Computed values

Formula & Symmetry & System & Method & Workfunction [eV] \\
\hline
RuNiGe2 & P4/mmm & (110) surface, 8.5 Å film & DFT (PBEsol) & 4.70 \\